First-principles data

Within LDA, Po6Bi2As4Se3 (space group C2/m) (remark: doubtful: it includes the strain energy of another functional's geometry) is found to have a formation energy referenced to the R-3m phases of Po2As2Se and Po2Bi2Se of 27.21 meV atom⁻¹.